DFT results

Calculations on a GeSi2C2Sn(100) slab (space group I-4m2, no. 119) (slab thickness = 7.0 Å) with r2SCAN (remark: doubtful: it includes the strain energy of another functional's geometry) yield a surface energy of 1.4 J m-2. Calculations on a CoZn(10-10) slab (space group P63/mmc, no. 194) (slab thickness = 9.0 Å) with PET-OMat-S (machine-learned potential) yield a surface energy of 1.1 J m-2. With SevenNet-0 (machine-learned potential), we obtain for a ZrGeO4(100) slab (space group I-4m2, no. 119) (slab thickness = 5.8 Å) a surface energy of 0.6 J m-2. With PBE, we obtain for a MoAl5(10-10) slab (space group P6322, no. 182) (slab thickness = 12.8 Å) a surface energy of 1.9 J m-2. Calculations on the (11-20) surface of CuZn (space group R-3m) (5.3 Å film) with r2SCAN yield a surface energy of 1.4 J m-2. With PBE, we obtain for a Ta2NbC3(10-10) slab (space group P-3m1, no. 164) (slab thickness = 10.9 Å) (remark: doubtful: it includes the strain energy of another functional's geometry) a surface energy of 3.4 J m-2. Calculations on a TiNiAl4(010) slab (space group Amm2, no. 38) (slab thickness = 7.8 Å) with PBEsol yield a surface energy of 1.7 J m-2. Calculations on a TiGe2O6(001) slab (space group C2, no. 5) (slab thickness = 5.8 Å) with PET-OMAD-S (machine-learned potential) yield a surface energy of 1.4 J m-2.